{"compound": "Cl-covered m-HfO2(-111) (terminal: 2.3 nm⁻², bridging: 6.9 nm⁻²)", "system": "reaction Mo(CO)6 → Mo(CO)5* + CO, 10 Pa gas pressure, 1.31 nm² cell", "method": "transition-state theory on rev-vdW-DF2//r2SCAN+rVV10", "remark": "this method missed its lab check on sticking probabilities; includes the strain of a crowded layer", "log10 of the net rate per site in s⁻¹ at 150 °C, for this reaction in the absence of competing ones": -12.6, "log10 of the net rate per site in s⁻¹ at 250 °C, for this reaction in the absence of competing ones": -9.9, "log10 of the net rate per site in s⁻¹ at 350 °C, for this reaction in the absence of competing ones": -8.1, "log10 of the net rate per site in s⁻¹ at 450 °C, for this reaction in the absence of competing ones": -6.8}
{"compound": "bare TiN(100)", "system": "reaction MoO2Cl2 → MoO2Cl2* (between the inhibitors) at a full inhibitor layer of p-toluidine (bound by toluidine → C7H8N* + ½ H2; 5.6 per nm²), less one molecule per cell,, 1.78 nm² cell", "method": "optB88-vdW//r2SCAN+rVV10", "remark": "not checked against measurements", "ΔE_rxn (separated reactants → adsorbed products) [eV]": -2.48}